Calculations on a Cl atom (bonded to Ta, and to Si of the surface) of intact adsorbed TaCl5 on buckled-dimer Si$_{0.5}$Ge$_{0.5}$(100)p(2×2) surface without adsorbates (adsorbed at an areal density of 0.82/nm²) with HSE06 ΔSCF on r2SCAN+rVV10 geometries (remark: its lab check passed, but had no case like this; one random arrangement of the alloy; partly dissociated, with a bond stretched by over 18%) yield a Cl 2p3/2 BE (vs. E$_{vac}$ of the adsorbate-free surface, one-point calibration to experiment) of 204.21 eV.